β-ZrF4(100) plus one ZrF4 formula unit, ligand transfer F* + AlCl3 → Cl* + AlFCl2, which hands Cl to the added Zr atom (originally bonded to 6 F), lateral cell area of 1.54 nm²
functional: r²SCAN+rVV10
remark: not checked against measurements
pre-reaction adsorption energy, negative for a bound state: -1.99 eV
energy of reaction between the separated reactants and the separated products: 0.08 eV
reaction energy before product desorption, relative to the separated reactants: -1.38 eV
ΔE_des of the gaseous product: 1.46 eV

amorphous In2O3, In atom (neighbours O at 2.10, 2.12, 2.16 and 2.21 Å; H at 1.90 Å; nearest metal In at 3.28 Å; 1.9 Å from the defect) at interstitial H (charge -1; as H on metal; nearest metals In at 1.9 Å, In at 2.0 Å, In at 2.8 Å, In at 3.0 Å and In at 3.3 Å)
functional: r2SCAN
remark: not checked against measurements; a learned potential made the glass; usually not the lowest form at this charge; without the cell's charged background, about 0.2 eV higher per unit of positive charge; with the core hole its sign may differ
In 1s binding energy shift in the initial-state approximation, relative to the In mean in the pristine film: -0.13 eV
initial-state In 1s core-level shift (CLS) from the same atom's binding energy in the pristine structure: -0.47 eV

fourth first-order saddle point for rupture of the Si-N bond of the SiF3-NHSiH3 cluster (a model of silicon nitride) by HF2⁻ in aqueous solution, 2 further explicit waters, etchant at 1 mol/L, associative path; at this point: Si-N breaks
functional: ωB97M-V/SMD//B3LYP-D4
Wiberg index of the scissile Si–N bond to the leaving group: 0.04
net atomic charge of the silicon centre from intrinsic atomic orbitals: 2.04 e
intrinsic atomic orbital (IAO) charge of the departing nitrogen: -1.03 e

hexagonal lanthanum(III) oxide, H interstitial complexed with Y replacing La, charge 0, spin 1/2, about Cs symmetry, nucleus: La with 7 O at 2.36 to 2.76 Å, 4.81 Å from the atom with the most spin, mean of 2 alike
functional: PBEsol on HSE06 geometries
remark: this charge is never the stable one
Voronoi atomic spin population ρ: 0.005 electrons

Bi interstitial in a-La2O3, net charge +1, Fermi energy at midgap, cell average over ground-state sites
functional: HSE06 on r²SCAN geometries
remark: not checked against measurements; a learned potential made the glass; the glass settled further in some cells; this method may prefer other sites
solution energy relative to a free Bi atom: -2.23 eV

metallic rhodium (Rh) (#225), kink in a ledge lying along [011] on the (100) surface plane, non-reconstructed (11 -2 1) vicinal slab, 8.0 Å kink separation, 9.8 Å terrace width, mean for 7-coordinate rhodium atoms counting bonds up to 3.20 Å
functional: PBEsol
outward relaxation perpendicular to the vicinal surface relative to the bulk-terminated position: -0.14 angstrom
average bond length change relative to bulk: -2.1 %
ε_d − E_F (occupied states only): -2.33 eV

hydroxylated monoclinic HfO2(-111) with terminal and bridging OH densities of 2.3 and 2.3 nm⁻² respectively, band of the Al-O stretch of OH bonded to Al and Hf (mixed with the bend of OH bonded to Al and Hf; one mode per cell) at the reacting site after the step O-H* + AlMe3 → O-AlMe2* + CH4, lateral cell size 1.3 nm²
functional: rev-vdW-DF2
remark: the product may have lower forms
mean bond length ⟨r⟩ of the stretching bonds: 1.865 angstrom

reaction Ir(C2H4)2(acac)* → Ir(C2H4)(acac)* + C2H4* on Ir(111) precovered with 5.6 CO per nm², 1.61 nm² cell, acac: acetylacetonate
functional: rev-vdW-DF2
remark: this method missed its lab check on clean surfaces' barriers; it binds differently on the clean surface; the clean surface's value is doubtful
transition-state energy relative to that on the clean surface, both referenced to the gas phase: 1.11 eV

aluminum-doped Hf0.75Zr0.25O2, monoclinic P21/c polymorph, 12.5% cation-site substitution, 3.12% of O sites vacant as compensation, zero external stress, random alloy modelled by one Hf21Zr7Al4O62 SQS
functional: HSE06 on r²SCAN+rVV10 geometries
remark: not checked against measurements
energy difference from the polar Pca2_1 phase, E − E(Pca2_1): -72.7 meV per formula unit

boron arsenide (BAs) (#216), C_B at the (111) CTB, rotation twin, charge state +1, relative to the same bulk site on the lower-energy side of the polar boundary
functional: HSE06 on r²SCAN geometries (VASP)
remark: not checked against measurements; uncertain by about 0.005 eV from the potential step across the fault
site energy at 1.1 Å from the fault center toward the anion face (hexagonal stacking): 0.013 eV
E_seg (cubic stacking, 1.7 Å from the fault midplane toward the cation face): 0.049 eV

amorphous indium gallium oxide with an atomic In:Ga ratio of 1:1, O atom (bonded to 3 Ga at 1.88 to 1.97 Å), undefected host, quenched structure no. 8
functional: HSE06 on r²SCAN geometries
remark: such values missed their lab check; a learned potential made the glass
¹⁷O quadrupole coupling constant (C_Q): 5.45 MHz

4H-silicon carbide, Ti replacing Si complexed with Be replacing Si, 4H polytype, charge 0, spin 1, on the hexagonal site of Si and the quasi-cubic site of Si, about Cs symmetry, nucleus: Be with 4 C at 1.79 to 2.05 Å, part of the defect, 2.04 Å from the atom with the most spin
functional: HSE06
A_iso(⁹Be): 5.24 MHz
dipolar hyperfine coupling constant T of ⁹Be (A∥ = a_iso + 2T): 0.75 MHz
⁹Be nuclear quadrupolar coupling constant C_Q: -1.31 MHz
η_Q: 0.48
Voronoi atomic spin population ρ: 0.115 electrons
l = 0 projected spin population in the atom's PAW sphere: -0.006 electrons

corundum (aluminium oxide), Pd replacing Al, charge -1, spin 1, about C3 symmetry, nucleus: O with 3 Al at 1.81 to 1.95 Å and 1 Pd at 2.18 Å, 2.18 Å from the atom with the most spin, mean of 6 alike
functional: PBEsol on HSE06 geometries
¹⁷O isotropic hyperfine coupling constant: -30.1 MHz
¹⁷O dipolar hyperfine coupling T (A∥ = a_iso + 2T): -9.73 MHz
C_Q(¹⁷O): 2.09 MHz
Voronoi atomic spin population ρ: 0.112 electrons

In-Ga-Zn oxide (amorphous, 2:1:3 metal atomic ratio), In atom (with a share of the trapped electrons; neighbours O at 2.16, 2.26, 2.33, 2.40 and 2.42 Å; nearest metal Zn at 2.77 Å; 3.04 Å from the defect) at interstitial H (charge -1; as a hydroxyl; nearest metals Zn at 2.2 Å, In at 2.4 Å, In at 2.6 Å, Zn at 2.7 Å and Zn at 2.8 Å)
functional: LAK on r²SCAN geometries
remark: such values missed their lab check, which had only other elements; a learned potential made the glass; it may ionize in a larger cell; metals trap two of the electrons, and in HSE06 such forms are almost never as stable as charge +1
¹¹⁵In C_Q: -273 MHz
asymmetry parameter η of the electric field gradient tensor: 0.30

zinc orthostannate (Zn2SnO4) (#91), As interstitial
functional: r²SCAN with HSE06 band edges
remark: a lower state may be missing
lower end of the stable charge-state range: 0.00 e

V_O–F complex near the interface of SiO2 with Si(001), model 3, 1.8 Å into the a-SiO2 from interface 1
functional: TASK
remark: one site in one model; shallow levels aren't counted; its depth differs with its charge
stable charge state at the Si VBM: 1 e
q(E_F = E_C), Si: -1 e

gas-phase dissociative ionization e⁻ + Hf(NMe2)3(OAc) → Hf(NMe2)3 + OAc⁺ (rearranged) + 2 e⁻
functional: r²SCAN-D4//ωB97X-D3(BJ)
remark: not checked against measurements
thermochemical threshold E_th(0 K): 13.50 eV

Cl-doped 2H-MoS2 (P63/mmc) with 1.56% of S sites substituted (5.8×10²⁰ cm⁻³), bulk layered crystal, periodic array of neutral dopants, at the undoped r2SCAN+rVV10 lattice, site symmetry m
functional: r²SCAN+rVV10
remark: not checked against measurements; another form is close in energy, and other methods may prefer it
average relative change in lattice parameter for an unconstrained cell: 0.059 %
c-axis lattice strain upon cell relaxation: 0.068 %
eigenstrain perpendicular to the c axis: 0.055 %
linear lattice strain per unit dopant concentration: 1.03 Å³
calculated lattice-strain contribution to the doping-induced band gap change: 0.003 eV

bare Pt(111) surface, ordered monolayer of the phosphonic acid C4H11O3P (R-PO(OH)2 → RPO3* + H2, R = butyl), areal density 4.28 nm⁻², 2-molecule supercell
functional: rev-vdW-DF2
number of gauche defects in the tails: 0 per cell
average number of bonds formed with the substrate: 3 per molecule
mean bond length between adsorbate O and surface Pt: 2.07 angstrom

amorphous indium zinc oxide with an atomic In:Zn ratio of 5:1, O atom (bonded to 3 In and 1 Zn; 3.22 Å from the defect) at an O vacancy (charge +2; the missing O was bonded to 3 In; nearest metals In at 2.1 Å, In at 2.1 Å, In at 2.7 Å, Zn at 3.0 Å and In at 3.8 Å)
functional: r2SCAN
remark: such values missed their lab check; a learned potential made the glass
¹⁷O quadrupole coupling constant (C_Q): 1.54 MHz
asymmetry parameter η of the electric field gradient tensor: 0.33

In-Ga-Zn oxide (amorphous, 5:1:6 metal atomic ratio), Ga atom (bonded to 4 O; 3.61 Å from the defect) at an O vacancy (charge 0; the missing O was bonded to 3 In; nearest metals In at 1.5 Å, In at 2.2 Å, In at 2.6 Å, In at 3.5 Å and Zn at 3.5 Å)
functional: r2SCAN
remark: not checked against measurements; a learned potential made the glass; includes a lasting rearrangement of the glass; with the core hole its sign may differ
Ga 1s binding energy shift in the initial-state approximation, relative to the Ga mean in the pristine film: 0.35 eV
initial-state Ga 1s core-level shift (CLS) from the same atom's binding energy in the pristine structure: 0.09 eV

a shorted capacitor of polar (Pca21) Hf0.5Zr0.5O2 (001) between W(110) electrodes, 8 cation planes thick, ordered alloy, bcc W strained to fit the film, abrupt single-domain model, polarization counted from cubic fluorite, with Ta in place of all the outermost cations and 1/2 O added for each outermost cation at its top interface, polarized toward the top interface
functional: PBEsol on r²SCAN+rVV10 geometries
remark: not checked against measurements
out-of-plane electric field in the film (negative when opposite to the polarization): -0.9 MV/cm

single layer of NbOI2-type NbOBr2, +2% strain along the metal-oxygen chains with the halogen-bridged axis fixed, relaxed starting from the polar phase
functional: r²SCAN+rVV10
remark: not checked against measurements
valence band maximum relative to the vacuum above (at X): -5.953 eV
Y-valley conduction band edge E_c relative to the vacuum level on the upper side: -4.695 eV

tantalum mononitride (TaN) (#187), vacancy-mediated migration of Mn, replacing nitrogen, with a nitrogen-site vacancy as its partner
functional: PBEsol on r²SCAN geometries
remark: not checked against measurements
binding energy of the solute–vacancy pair (positive values mean binding): 0.84 eV